{"formula": "CaY2O4", "sg": "Cmcm", "case": "Li on Ca's site", "xc": "r²SCAN with HSE06 band edges", "charge-state transition level (1-/0) referenced to the VBM [eV]": 0.86, "charge-state transition level (1-/0) under the CBM [eV]": 3.86}
{"formula": "monoclinic barium disilicate", "case": "chromium substituting for silicon, site 8f at 0.07 0.11 0.77", "xc": "r²SCAN with HSE06 band edges", "charge-state transition level (2-/1-) referenced to the VBM [eV]": 5.92, "charge-state transition level (2-/1-) under the CBM [eV]": 0.65}
{"formula": "rhombohedral ordered LiTa0.5Nb0.5O3", "sg": "R3, #146", "case": "antisite lithium on the niobium sublattice", "xc": "HSE", "charge-state transition level (0/1+) referenced to the VBM [eV]": 1.65, "charge-state transition level (0/1+) under the CBM [eV]": 3.50, "charge-state transition level (4-/0) referenced to the VBM [eV]": 2.07, "charge-state transition level (4-/0) under the CBM [eV]": 3.08}
{"formula": "monoclinic ordered Mg0.8Zn0.2O", "sg": "C2/m, #12", "case": "vacancy on the zinc sublattice", "xc": "r²SCAN with HSE06 band edges", "remark": "further charges may be stable", "charge-state transition level (2-/1-) referenced to the VBM [eV]": 1.50, "charge-state transition level (2-/1-) under the CBM [eV]": 3.90}
{"formula": "α-YSF", "sg": "P4/nmm", "case": "F on S's site", "xc": "HSE", "charge-state transition level (0/1+) referenced to the VBM [eV]": 2.26, "charge-state transition level (0/1+) under the CBM [eV]": 0.02}
{"formula": "monoclinic CsOH·3H2O", "sg": "P21/c, #14", "case": "calcium substituting for cesium", "xc": "r²SCAN+rVV10 with HSE06 band edges", "charge-state transition level (0/1+) referenced to the VBM [eV]": 5.71, "charge-state transition level (0/1+) under the CBM [eV]": 0.80}
{"formula": "RuSe2", "sg": "Pa-3", "case": "F on Se's site", "xc": "DD-RSH-CAM", "charge-state transition level (0/1+) referenced to the VBM [eV]": 0.79, "charge-state transition level (0/1+) under the CBM [eV]": 0.41}
{"formula": "tetragonal Ga4GeSb2Te", "sg": "I-42m, #121", "case": "vacancy on the tellurium sublattice", "xc": "r²SCAN+rVV10 with HSE06 band edges", "remark": "further charges may be stable", "charge-state transition level (0/2+) referenced to the VBM [eV]": 0.07, "charge-state transition level (0/2+) under the CBM [eV]": 0.84}
{"formula": "triclinic K3Ge(OH)S3·H2O", "sg": "P-1, #2", "case": "vacancy on the potassium sublattice, site 2i at 0.25 0.74 0.44", "xc": "r²SCAN with HSE06 band edges", "remark": "further charges may be stable", "charge-state transition level (1-/0) referenced to the VBM [eV]": 1.14, "charge-state transition level (1-/0) under the CBM [eV]": 3.14}
{"formula": "orthorhombic Mg2CdSeS2", "sg": "Cmc21, #36", "case": "nickel substituting for magnesium", "xc": "HSE", "charge-state transition level (0/1+) referenced to the VBM [eV]": 0.25, "charge-state transition level (0/1+) under the CBM [eV]": 3.19, "charge-state transition level (1-/0) referenced to the VBM [eV]": 2.79, "charge-state transition level (1-/0) under the CBM [eV]": 0.65}
{"formula": "Ba3CdTa2O9", "sg": "P-3m1", "case": "N on O's site, site 3e at 0.5 0 0", "xc": "DD-RSH-CAM", "charge-state transition level (2+/3+) referenced to the VBM [eV]": 1.92, "charge-state transition level (2+/3+) under the CBM [eV]": 4.37, "charge-state transition level (1-/0) referenced to the VBM [eV]": 2.85, "charge-state transition level (1-/0) under the CBM [eV]": 3.43}
{"formula": "beta-Si3N4", "sg": "P63/m", "case": "Si on N's site next to Ti on Si's site", "xc": "HSE", "charge-state transition level (2-/0) referenced to the VBM [eV]": 4.02, "charge-state transition level (2-/0) under the CBM [eV]": 1.75}
{"formula": "orthorhombic ZnSn2O5", "sg": "Cmcm, #63", "case": "antisite tin on the zinc sublattice", "xc": "DD-RSH-CAM", "remark": "further charges may be stable", "charge-state transition level (1+/2+) referenced to the VBM [eV]": 4.20, "charge-state transition level (1+/2+) under the CBM [eV]": 0.09, "charge-state transition level (0/1+) referenced to the VBM [eV]": 4.27, "charge-state transition level (0/1+) under the CBM [eV]": 0.02}
{"formula": "triclinic K2ZnSb(SH)S3", "sg": "P-1, #2", "case": "fluorine substituting for sulfur, site 2i at 0.22 0.61 0.95", "xc": "r²SCAN with HSE06 band edges", "charge-state transition level (1-/1+) referenced to the VBM [eV]": 2.05, "charge-state transition level (1-/1+) under the CBM [eV]": 1.64}
{"formula": "rhombohedral BiSiSe3", "sg": "R-3, #148", "case": "arsenic substituting for selenium", "xc": "HSE", "charge-state transition level (1-/0) referenced to the VBM [eV]": 0.02, "charge-state transition level (1-/0) under the CBM [eV]": 1.28}
{"formula": "triclinic sodium metaphosphate", "sg": "P-1, #2", "case": "vacancy on the sodium sublattice, site 2i at 0.06 0.25 0.28", "xc": "r²SCAN with HSE06 band edges", "remark": "further charges may be stable", "charge-state transition level (1-/0) referenced to the VBM [eV]": 2.24, "charge-state transition level (1-/0) under the CBM [eV]": 4.96}
{"formula": "tetragonal AcSF", "sg": "P4/nmm, #129", "case": "native sulfur interstitial", "xc": "HSE", "charge-state transition level (0/2+) referenced to the VBM [eV]": 0.87, "charge-state transition level (0/2+) under the CBM [eV]": 2.05}
{"formula": "Zn4SeS3", "sg": "P-43m", "case": "F on Se's site", "xc": "r²SCAN with HSE06 band edges", "charge-state transition level (1-/1+) referenced to the VBM [eV]": 2.34, "charge-state transition level (1-/1+) under the CBM [eV]": 0.69}
{"formula": "monoclinic Y2ZnO4", "sg": "C2/m, #12", "case": "aluminum substituting for zinc", "xc": "r²SCAN with HSE06 band edges", "remark": "further charges may be stable", "charge-state transition level (1-/1+) referenced to the VBM [eV]": 3.29, "charge-state transition level (1-/1+) under the CBM [eV]": 1.34}
{"formula": "monoclinic tin(II) monofluorophosphate", "sg": "P21/c, #14", "case": "native tin interstitial", "xc": "DD-RSH-CAM", "charge-state transition level (2+/4+) referenced to the VBM [eV]": 1.51, "charge-state transition level (2+/4+) under the CBM [eV]": 4.38, "charge-state transition level (0/2+) referenced to the VBM [eV]": 3.22, "charge-state transition level (0/2+) under the CBM [eV]": 2.67, "charge-state transition level (1-/0) referenced to the VBM [eV]": 3.93, "charge-state transition level (1-/0) under the CBM [eV]": 1.95}
{"formula": "Sr2SmSbO6", "sg": "P21/c", "case": "Si on Sb's site", "xc": "HSE", "remark": "4f levels left out", "charge-state transition level (1-/0) referenced to the VBM [eV]": 1.34, "charge-state transition level (1-/0) under the CBM [eV]": 4.29}
{"formula": "monoclinic silicon diselenide", "sg": "P21/c, #14", "case": "fluorine substituting for selenium, site 4e at 0.28 0.03 0.62", "xc": "HSE", "charge-state transition level (1-/1+) referenced to the VBM [eV]": 1.98, "charge-state transition level (1-/1+) under the CBM [eV]": 1.11}
{"formula": "tetragonal CuHg2AlSe4", "sg": "I-4, #82", "case": "antisite copper on the mercury sublattice, site 2b at 0 0 0.5", "xc": "r²SCAN+rVV10 with HSE06 band edges", "charge-state transition level (1-/0) referenced to the VBM [eV]": 0.10, "charge-state transition level (1-/0) under the CBM [eV]": 0.77}
{"formula": "monoclinic Ba2BiSbO6", "case": "silicon substituting for antimony", "xc": "HSE", "charge-state transition level (1-/1+) referenced to the VBM [eV]": 0.65, "charge-state transition level (1-/1+) under the CBM [eV]": 2.16}
{"formula": "scheelite-type scandium vanadate", "case": "molybdenum substituting for vanadium", "xc": "DD-RSH-CAM", "remark": "further charges may be stable", "charge-state transition level (0/1+) referenced to the VBM [eV]": 3.61, "charge-state transition level (0/1+) under the CBM [eV]": 1.30}
{"formula": "orthorhombic Ca2AgBiS4", "sg": "Fmm2, #42", "case": "fluorine substituting for sulfur, site 8c at 0 0.25 0.47", "xc": "r²SCAN with HSE06 band edges", "charge-state transition level (0/1+) referenced to the VBM [eV]": 1.31, "charge-state transition level (0/1+) under the CBM [eV]": 0.00}
{"formula": "monoclinic Lu2O2(O2)", "sg": "C2/m, #12", "case": "vacancy on the oxygen sublattice, site 4i at 0.4 0 0.55", "xc": "r²SCAN with HSE06 band edges", "charge-state transition level (4-/3-) referenced to the VBM [eV]": 3.67, "charge-state transition level (4-/3-) under the CBM [eV]": 2.26}
{"formula": "zinc-blende CdTe", "sg": "F-43m", "case": "As on Te's site next to a vacancy of Te", "xc": "r²SCAN", "remark": "the host may rearrange around As_Te–v_Te(-1)", "charge-state transition level (1-/1+) referenced to the VBM [eV]": 0.99}
{"formula": "θ-alumina", "sg": "C2/m, #12", "case": "complex formed by magnesium substituting for aluminum and a vacancy on the aluminum sublattice", "xc": "HSE", "remark": "Mg_Al–v_Al can rearrange into a lower defect", "charge-state transition level (2-/1-) referenced to the VBM [eV]": 1.40, "charge-state transition level (2-/1-) under the CBM [eV]": 5.17}
{"formula": "monoclinic hafnium oxide", "case": "complex formed by nitrogen substituting for oxygen and a vacancy on the oxygen sublattice", "xc": "HSE", "charge-state transition level (3+/4+) referenced to the VBM [eV]": 1.23, "charge-state transition level (3+/4+) under the CBM [eV]": 4.46, "charge-state transition level (1+/3+) referenced to the VBM [eV]": 1.28, "charge-state transition level (1+/3+) under the CBM [eV]": 4.41, "charge-state transition level (0/1+) referenced to the VBM [eV]": 4.04, "charge-state transition level (0/1+) under the CBM [eV]": 1.65}
{"formula": "alpha-quartz GeO2", "sg": "P3121", "case": "F on O's site next to Hf on Ge's site", "xc": "r²SCAN", "remark": "F_O–Hf_Ge(-1) has rearranged away from the named sites", "charge-state transition level (1-/1+) referenced to the VBM [eV]": 3.32}
{"formula": "cubic bismuth silicon oxide", "sg": "I23, #197", "case": "nitrogen substituting for oxygen, site 8c at 0.2 0.2 0.2", "xc": "r²SCAN with HSE06 band edges", "remark": "further charges may be stable", "charge-state transition level (1-/3+) referenced to the VBM [eV]": 1.21, "charge-state transition level (1-/3+) under the CBM [eV]": 2.40}